Sb<sub>2</sub>SeTe<sub>2</sub> (R3m), ultrathin sheet, 1 layer by PET-OMAD-S+D3(BJ) (machine-learned potential) → formation energy -0.01 eV/atom
TaWSe<sub>4</sub> (P-6m2), niobium dopant on a tungsten site (Nb<sub>W</sub>), 1 in 4 by PET-OMat-S (machine-learned potential) (remark: doubtful: it includes the strain energy of another functional's geometry) → substitution energy -1.22 eV